tetragonal Sn(101)/rhombohedral Bi(0001) junction, coincidence cell 2 / r2SCAN+rVV10 / W_sep 0.570 J/m2 / shortest nearest-neighbour distance across the interface 3.09 Å / contact potential difference Φ(Sn) − Φ(Bi) -0.0754 eV
fluorite CaF2(110) covered by tetragonal InGaP2(100) [zincblende (110)] / r2SCAN+rVV10 with HSE06 band edges / E_v(InGaP2) - E_v(CaF2) 5.66 eV / E_c(InGaP2) - E_c(CaF2) -2.05 eV
tetragonal La2Pd2O5(100) covered by hexagonal MoSe2(0001) / r2SCAN+rVV10 with HSE06 band edges / E_v(MoSe2) - E_v(La2Pd2O5) 0.429 eV / E_c(MoSe2) - E_c(La2Pd2O5) -1.03 eV
413 MAX phase AlTi4N3(0001)/orthorhombic Zn2SnO4(011) [spinel (111)], coincidence cell 2 / r2SCAN+rVV10 with HSE06 band edges (remark: this method failed a lab check: a barrier's change between two metals on one substrate) / electron injection barrier 0.0185 eV / hole injection barrier 2.80 eV
cubic Fe(110)/cubic GaAs(110) junction / r2SCAN+rVV10 / shortest nearest-neighbour distance across the interface 2.40 Å / potential step due to the interface dipole 0.656 eV
Fd-3m Si(100) on P-43n Ag3PO4(100) / r2SCAN+rVV10 with HSE06 band edges / E_v(Si) - E_v(Ag3PO4) 1.29 eV / E_c(Si) - E_c(Ag3PO4) 0.639 eV
cubic ZrN(100)/cubic RbCaF3(110), coincidence cell 4 / r2SCAN+rVV10 with HSE06 band edges (remark: this method failed a lab check: a barrier's change between two metals on one substrate) / electron injection barrier 0.823 eV / hole injection barrier 7.89 eV
enargite-type Cu3PSe4(010) covered by hexagonal MgTe(10-10) / r2SCAN+rVV10 with HSE06 band edges / E_v(MgTe) - E_v(Cu3PSe4) -0.555 eV / E_c(MgTe) - E_c(Cu3PSe4) 1.49 eV
cubic TiPtGe(110) covered by tetragonal ZnGeAs2(101) / r2SCAN+rVV10 with HSE06 band edges / E_v(ZnGeAs2) - E_v(TiPtGe) 0.113 eV / E_c(ZnGeAs2) - E_c(TiPtGe) -0.370 eV
tetragonal InGaP2(001) [zincblende (100)] covered by cubic BaO(100), coincidence cell 2 / r2SCAN+rVV10 with HSE06 band edges / E_v(BaO) - E_v(InGaP2) -1.86 eV / E_c(BaO) - E_c(InGaP2) -0.412 eV
cubic GaAs(111)B/rhombohedral RbYS2(0001) junction / r2SCAN+rVV10 / W_sep 0.600 J/m2 / shortest nearest-neighbour distance across the interface 2.25 Å / potential step due to the interface dipole 4.79 eV
2D heterostructure SiH/SbI3 / r2SCAN+rVV10 / interlayer adhesion energy 7.11 meV/Å^2 / separation between the two sheets 2.90 Å / interface dipole barrier 0.0108 eV
trigonal Ti3O(10-11)/fcc Cu(110) junction, coincidence cell 3 / r2SCAN+rVV10 / W_sep 3.81 J/m2 / shortest nearest-neighbour distance across the interface 2.46 Å / contact potential difference Φ(Ti3O) − Φ(Cu) -1.05 eV
R3m BaTiO3(11-20) on P42/mnm SnO2(100), fit 2 / r2SCAN+rVV10 / W_sep 1.50 J/m2 / shortest nearest-neighbour distance across the interface 2.01 Å / potential step due to the interface dipole -1.79 eV
Ge/GaAs on MgS(110) / HSE06 + spin-orbit coupling / E_v(Ge) - E_v(GaAs) 0.583 eV / computed bandgap of Ge 0.713 eV / computed bandgap of GaAs 1.31 eV [lab value: the interface of GaAs with Ge: valence band offset = 0.53 eV (Ge's edge is the higher, (001) face)]
2D heterostructure InOCl/BiTeI / HSE06 with r2SCAN's spin-orbit shift / computed bandgap of BiTeI 1.17 eV / computed bandgap of InOCl 4.25 eV